Computed values

Compound, Symmetry, Method, Result
AlIrMn2PtSi, #11, r²SCAN, mean atomic volume 14.7 Å3/atom
NbTeF2, P-1, r2SCAN+rVV10, calculated density 5.74 g/cm^3; E_compound − E_competing phases 112 meV per atom; atomization energy per atom 4.90 eV/atom; N(EF) 0.23 per eV per atom